Formula  Space group  System  Theory  Remark  Result
clean W(110)  -  reaction MoO2Cl2 → MoOCl2* + O* at a full inhibitor layer of butanal (bound by butanal → C4H7O* + ½ H2; 4.0 per nm²), surface cell area 1.48 nm²  r²SCAN+rVV10  the inhibitors move aside, over an unknown barrier  Bader partial charge on the reacting Mo atom in the transition-state structure 1.72 e; Bader partial charge on the reacting O atom in the transition-state structure -1.18 e
amorphous HfO2 with 6.7 OH/nm²  -  tetrakis(dimethylamido)hafnium adsorbed on a full inhibitor layer of trichloro(propyl)silane (bound by Si(nPr)Cl3 + H* → SiC3H7Cl2* + HCl; 2.5 per nm²), surface cell area 1.19 nm²  transition-state theory on optB88-vdW//r²SCAN+rVV10  not checked against measurements; one patch of a glass that a learned potential made; with estimated vibrations  Arrhenius activation energy of molecular desorption at 250 °C 1.06 eV; 150 °C rate constant for desorption as the intact molecule, as log10(k/s⁻¹) 6.5; 250 °C rate constant for desorption as the intact molecule, as log10(k/s⁻¹) 8.9; 350 °C rate constant for desorption as the intact molecule, as log10(k/s⁻¹) 10.5
amorphous InGaZnO4 with a low mass density of 5.24 g cm⁻³  -  Zn atom (bonded to 4 O at 1.96 to 2.01 Å), quenched structure 8, no defects  LAK on r²SCAN geometries  such values missed their lab check; a learned potential made the glass  ⁶⁷Zn quadrupolar coupling constant C_Q 23.4 MHz
monolayer of MoS2, then modified (added O: 0.7 per nm²)  -  recoil ejection of SO from the surface, SO with 3 S-Mo bonds to the surface given a translational kick straight out along the normal, its S starting 1.47 Å under the highest atom, in a 1.40 nm² cell at 0 K  r²SCAN+rVV10 on r²SCAN geometries  not checked against measurements  neutral SO removal energy at frozen geometry 3.91 eV
ScAl3  Pm-3m, #221  zirconium on the aluminum sublattice at an SISF on (111), 1/3[-1-12] translation across the fault plane  r²SCAN  -  Bader charge of Zr at the site nearest the fault plane 0.52 e; d_min(Zr–X) at the site nearest the fault plane, X = any neighboring atom 2.862 Å; QTAIM charge of Zr at a site remote from the fault 0.52 e; nearest-neighbor distance of Zr far from the fault 2.89 Å; defect relaxation volume away from the fault, in the bulk-like region 13.3 Å³
hydroxylated α-cristobalite SiO2(101) (single silanols, 4.9 OH/nm²)  -  N atom (in a molecule with no bond to the surface; bonded to 3 H; accepting an H bond from O, donating an H bond to O) of intact adsorbed NH3, coverage 0.61 × 10¹⁴ cm⁻²  r²SCAN ΔSCF on r²SCAN+rVV10 geometries  its lab check passed, but had no case like this  N 1s XPS binding energy referred to the vacuum level of the surface before adsorption and calibrated to a single measured peak 405.84 eV
substrate-free 1L 2H-MoTe2 with one K adatom  -  -  dielectric-dependent range-separated hybrid r²SCAN  the defect holds the carrier little better than the perfect sheet does; a charge is only barely stable; such values missed their lab check  (−/0) thermodynamic transition level above the valence band edge 1.82 eV; (−/0) thermodynamic transition level below the conduction band edge 0.09 eV; CTL (0/-1) w.r.t. vacuum -3.58 eV
MgO  Fm-3m, #225  substitutional Fe on the Mg site, net charge: +1, number of unpaired electrons: 5  HSE  -  isotropic on-site force constant of Fe 16.3 eV/Å²
an O vacancy with added 2 H near the interface of amorphous HfO2 on amorphous InGaZn4O7  -  0.9 Å into the amorphous InGaZn4O7 from interface 2  HSE  one site in one model; a nearby site is lower; a lower state of another sort isn't counted; a lower structure may be missing; the passivant doesn't stay bonded at the defect; not checked against measurements  binding energy relative to 2 separated H interstitials 5.8 Å deep in amorphous InGaZn4O7 (positive for binding), with the Fermi level at the a-InGaZn4O7 VBM 0.83 eV
gas-phase reaction Hf(N(CH3)2)3Cp + SiH3NHSiH3 → Hf(N(SiH3)2)(N(CH3)2)3 + CpH  -  second reactant: a molecular model of an imide bridge; surface modeled: silicon nitride  PW6B95-D3(BJ)//ωB97X-D3(BJ)  not checked against measurements  298 K activation enthalpy for the singlet channel measured from the separated-reactant asymptote 92.2 kJ mol⁻¹
clean Rh(111)  -  surface Rh atom (bonded to 9 Rh, and to O of the adsorbate; 0.1 Å above the adsorbate-free surface's top heavy atom) beside intact adsorbed SO2, coverage 1.01 × 10¹⁴ cm⁻²  r²SCAN+rVV10  -  smallest bonded Rh–Rh distance 2.65 Å; longest Rh–Rh bond length 2.76 Å; rhodium–oxygen bond distance to the adsorbate 2.14 Å
a-In–Ga–Zn–O with cation ratio In:Ga:Zn = 1:2:1  -  O atom (neighbours Ga at 1.83 Å (which has 4 O), Ga at 1.85 Å (4 O), In at 2.32 Å (6 O)), quenched structure 4, no defects  r²SCAN  not checked against measurements; a learned potential made the glass  initial-state oxygen 1s core-electron binding energy minus its mean value in the film without defects 0.11 eV
diamond cubic Si  -  Ti in an interstitial position, charge +1, spin 3/2, about Td symmetry, nucleus: Ti with 10 Si at 2.47 to 2.77 Å, part of the defect and with the most spin  r²SCAN on HSE06 geometries  transition-metal guests' couplings missed their lab check; much of the isotropic part may be the PAW potential's error; the orbital term is left out, and may be large; in a test radical the isotropic part was over 25% off the all-electron value  ⁴⁷Ti isotropic hyperfine coupling constant -2.27 MHz
entrance-channel complex of the gas-phase ScCl3 + Al(CH3)3 → Sc(CH3)Cl2 + Al(CH3)2Cl exchange reaction  -  multiplicity: singlet  r²SCAN-D4//ωB97X-D3(BJ)  not checked against measurements  enthalpy relative to the separated reactants at 298 K -82.3 kJ mol⁻¹
vacant Si site near the boundary between HfO2 and a Si(001) substrate  -  0.3 Å into the Si from interface 1, the upper (001) face of Si against HfO2, at a site bonded to 2 O + 2 Si  HSE  one site in one model; shallow levels aren't counted; includes a wider rearrangement of the stack  stable defect charge state q from VBM to CBM of Si 0.00 e
amorphous oxide of Ga and Zn in the atomic ratio 1:2  -  O atom (bonded to 1 Ga and 2 Zn at 1.84 to 1.96 Å), quenched structure 2, no defects  HSE06 on r²SCAN geometries  such values missed their lab check; a learned potential made the glass  C_Q(¹⁷O) 2.91 MHz